crystal, symmetry, system, functional, remark, result
monoclinic ordered Sn₀.₅GeSi₁.₅N₄, "Pm, #6", ε_biax = +1.2% in the (001) plane, PET-OMAD-S (machine-learned potential), -, "energy relative to the unstrained cell 3.059 meV/atom; mean in-plane stress, positive in tension 3.296 GPa"
monoclinic TiSiO₄, "P2, #3", ε_biax = +3% in the (100) plane, rigid-ion Morse (force field), -, "energy relative to the unstrained cell 5.027 meV/atom; mean in-plane stress, positive in tension 1.710 GPa"
hexagonal WZrS₄, "P6̄m2, #187", ε_biax = +1.5% in the (0001) plane, PBE+D3(BJ), -, "energy relative to the unstrained cell 6.588 meV/atom; mean in-plane stress, positive in tension 3.498 GPa"
HfV2C2Si, P3m1, -2.4% biaxial strain in the (0001) plane, GGA-PBE, doubtful, energy relative to the unstrained cell 13.47 meV/atom
Hf2Zr3CN4, I4mm, +2% uniaxial strain along [110], PET-OMat-S (machine-learned potential), -, "energy relative to the unstrained cell 6.218 meV/atom; uniaxial stress, positive in tension 7.958 GPa"
monoclinic PdNi₃Ge₂Si₂, "Pm, #6", ε_biax = -0.75% in the (010) plane, MACE-MPA-0 (machine-learned potential), -, "energy relative to the unstrained cell 0.545 meV/atom; mean in-plane stress, positive in tension -0.857 GPa"
tetragonal ordered InP₀.₈As₀.₂, "I4̄m2, #119", ε_biax = +0.75% in the (001) plane, GGA-PBE, -, "energy relative to the unstrained cell 0.737 meV/atom; mean in-plane stress, positive in tension 0.593 GPa"
orthorhombic Pb₃CdTe₄, "Imma, #74", ε_biax = -2.4% in the (100) plane, r²SCAN, -, "energy relative to the unstrained cell 16.12 meV/atom; mean in-plane stress, positive in tension -3.374 GPa"
cubic Li₂PtGa, "F4̄3m, #216", ε_biax = -1.5% in the (110) plane, SevenNet-l3i5 (machine-learned potential), -, "energy relative to the unstrained cell 3.019 meV/atom; mean in-plane stress, positive in tension -2.407 GPa"
rhombohedral Y₂Sc₃N₅, "R3̄m, #166", ε_biax = -4.5% in the (0001) plane, r²SCAN, -, "energy relative to the unstrained cell 78.05 meV/atom; mean in-plane stress, positive in tension -23.06 GPa"
CdBrI, -, "sheet, +1.6% biaxial strain in its plane", GGA-PBE, -, "energy relative to the unstrained cell 2.619 meV/atom; mean in-plane stress, positive in tension 0.507 N/m"
monoclinic MgZn₂O₃, "Cm, #8", ε_biax = -0.75% in the (001) plane, PET-OMAD-S (machine-learned potential), -, "energy relative to the unstrained cell 0.689 meV/atom; mean in-plane stress, positive in tension -1.257 GPa"
orthorhombic tridymite (SiO₂), "C222₁, #20", ε_biax = +0.75% in the (001) plane, MACE-MPA-0 (machine-learned potential), -, "energy relative to the unstrained cell 0.359 meV/atom; mean in-plane stress, positive in tension 0.470 GPa"
MoSe₂, -, "2D sheet, biaxial in-plane strain ε = -0.5%", MACE-MPA-0+D3(BJ) (machine-learned potential), -, "energy relative to the unstrained cell 0.688 meV/atom; mean in-plane stress, positive in tension -0.726 N/m"
trigonal Se, "P3₁21, #152", ε_biax = +4.5% in the (0001) plane, PBE+D3(BJ), -, "energy relative to the unstrained cell 7.483 meV/atom; mean in-plane stress, positive in tension 1.030 GPa"
tetragonal Na₃CuO₃, "P4₂/mnm, #136", ε_biax = -1.5% in the (110) plane, GGA-PBEsol, -, "energy relative to the unstrained cell 2.786 meV/atom; mean in-plane stress, positive in tension -2.090 GPa"